First-principles data

The reaction Zn* + 2 Cl* + 2 CH3CN(g) → Zn vacancy + ZnCl2(CH3CN)2(g) at a top Zn atom (originally bonded to 4 Cl) on ZnCl2(100) (δ polymorph) (A = 1.82 nm² per surface cell) was studied in RPBE//r²SCAN+rVV10 (remark: not checked against measurements), where its overall reaction energy per atom removed equals 0.61 eV.

A C atom (bonded to H and 2 C; C-C 1.38 to 1.48 Å) of intact adsorbed MgCp2 on (111) surface of iridium with 25% of its fcc hollows occupied by oxygen in a 2×2 superstructure (θ = 0.98 nm⁻²) was studied in r²SCAN ΔSCF on r²SCAN+rVV10 geometries (remark: not checked against measurements; partly dissociated, with a bond stretched by over 18%), where its core-level C 1s binding-energy shift (relative to C bonded to H, 2 C and Mg in gaseous MgCp2, after adding the adsorbate-free surface's work function) equals -0.55 eV, its initial-state part of the C 1s shift (relative to C bonded to H, 2 C and Mg in gaseous MgCp2, after adding the adsorbate-free surface's work function) equals 1.99 eV and its final-state (screening) part of the C 1s shift (relative to C bonded to H, 2 C and Mg in gaseous MgCp2, after adding the adsorbate-free surface's work function) equals -2.54 eV.

the gas-phase dissociation SnMe3(SiCl3) → SnMe3 + SiCl3 was studied in B2GP-PLYP-D3(BJ)//ωB97X-D3(BJ) (remark: not checked against measurements), where its bond dissociation energy at 0 K equals 3.08 eV.

Within r²SCAN+rVV10//rev-vdW-DF2, Zn3N2 in Ia-3 (remark: not checked against measurements) is found to have a harmonic free energy of formation at 200 °C (from solid Zn and N2 gas at 1 bar) of 0.108 eV/atom, a harmonic free energy of formation at 300 °C (from solid Zn and N2 gas at 1 bar) of 0.145 eV/atom and a harmonic free energy of formation at 400 °C (from solid Zn and N2 gas at 1 bar) of 0.182 eV/atom.

gaseous GeH2(iBu)⁻ (singlet, anion of: dihydrido(isobutyl)germanium) was studied in ωB97X-D3(BJ), where its Ge-H distance (center to ligand) equals 1.613 Å, its Ge-C distance (center to ligand) equals 2.050 Å, its smallest C-Ge-H angle equals 96 degrees, its largest C-Ge-H angle equals 98 degrees and its H-Ge-H angle equals 94 degrees.

the gas-phase reaction CH3CHO → CH3CO + H was studied in a collision-limit estimate on PBE0-D3(BJ) with Lindemann falloff (remark: not checked against measurements), where its log10 of an upper bound on the rate constant in s⁻¹ (300 °C, in 100 Pa of N2) equals -16.7.

hexagonal ZnO (P63mc) with B substituting for 6.25% of the Zn atoms (2.6×10²¹ cm⁻³) (periodic dopants in charge state q = 0, undoped lattice parameters from r2SCAN, w/o SOC) was studied in TASK on r²SCAN geometries (remark: the same calculation in HSE06 missed its lab check), where its optical effective mass along c (undoped host with as many electrons in rigid bands) equals 0.545 m_e and its optical effective mass perpendicular to c (undoped host with as many electrons in rigid bands) equals 0.567 m_e.

wz-AlN containing compensating V_cation (4.17% of cation sites) and V_N (4.17% of N sites) (fully relaxed Al46N46 supercell, single-domain) was studied in DFT-r2SCAN, where its piezoelectric constant d33 equals 6.2 pm/V, its piezoelectric constant d31 equals -2.4 pm/V, its piezoelectric constant d15 equals -2.2 pm/V and its piezoelectric constant d33,f of a clamped film (along c) equals 4.75 pm/V.

Within TASK on r²SCAN geometries, As-site-doped GaAs (F-43m) with 6.9×10²⁰ S atoms per cm³ (3.12% of that sublattice) (periodic dopants in charge state q = 0, undoped lattice parameters from r2SCAN, w/o SOC) (remark: not checked against measurements) is found to have an energy of the conduction valley at L relative to the band edge (undoped host) of 0.337 eV and a change on doping in the energy of the conduction valley at L relative to the band edge of 0.107 eV.

Within B2GP-PLYP-D3(BJ)//ωB97X-D3(BJ), the gas-phase ion-pair formation e⁻ + CoH(chd) → CoH⁻ + chd⁺ + e⁻ (chd: 1,3-cyclohexadiene) (remark: not checked against measurements; spin-contaminated; a ground state's spin is unsure) is found to have a thermochemical threshold energy at 0 K of 9.13 eV.

the initially bare β-Si3N4(10-10) surface after substitution of 3 F for each of 6.0 N atoms per nm² (A = 1.32 nm² per surface cell) was studied in r²SCAN+rVV10 (remark: a rebuilt layer, which a real surface needn't reach), where its shift of the vacuum level from the unmodified surface (against the potential deep in the slab) equals 0.83 eV.

Within rev-vdW-DF2, an ordered monolayer of the phosphonic acid C2H7O3P (R-PO(OH)2 → RPO3H* + ½ H2, R = ethyl) on bare W(110) (4.72 molecules per nm², 1 per cell) (remark: this kind of calculation missed its lab check; such changes were mostly too negative) is found to have a change in work function on coating of -3.14 eV.

Within r²SCAN+rVV10//rev-vdW-DF2, CCHC* on Co(0001) (remark: the same calculation in rev-vdW-DF2 missed its lab check) is found to have a formation energy (against CH4(g) and H2(g)) of 5.08 eV.

Ge-substituted 4H-SiC (P63mc, 2.08% of Si atoms replaced, dopant density 1.0×10²¹ cm⁻³) (periodic array of neutral dopants, site beside 4 C (hexagonal), at the undoped r2SCAN lattice, a competing form, moved to the site beside 4 C (quasi-cubic), site symmetry 3m) was studied in DFT-r2SCAN (remark: not checked against measurements), where its energy relative to the preferred form with site symmetry 3m equals 0.04 eV, its mean nearest-neighbor distance of Ge equals 1.956 Å, its shortest nearest-neighbor distance of Ge equals 1.955 Å, its longest nearest-neighbor distance of Ge equals 1.957 Å and its displacement of Ge from the lattice site equals 0.01 Å.

An O atom (neighbours In at 2.08 Å (which has 4 O), In at 2.09 Å (4 O), In at 2.18 Å (6 O); 2.89 Å from the defect) at an O vacancy holding one H (charge 0; as H on metal; the missing O was bonded to 2 In and 1 Ga; nearest metals In at 2.0 Å, In at 2.1 Å, In at 3.4 Å, In at 3.5 Å and In at 3.7 Å) in indium gallium oxide (amorphous, 3 In per 1 Ga) was studied in LAK on r²SCAN geometries (remark: a learned potential made the glass; this form is never the stable one in HSE06), where its net s spin on the atom (in its PAW sphere) equals 0.011 electrons and its net p spin on the atom (in its PAW sphere) equals 0.131 electrons.

A C atom (bonded to 3 H and Si; one of 3 alike) of gaseous methoxytrimethylsilane (SiMe3(OMe)) (molecule in vacuo) was studied in RPBE ΔSCF on r²SCAN+rVV10 geometries, where its core-level C 1s binding energy (from the vacuum level, calibrated to one measured line) equals 289.80 eV and its core-level C 1s binding-energy shift (relative to C bonded to 4 H in gaseous CH4) equals -1.04 eV.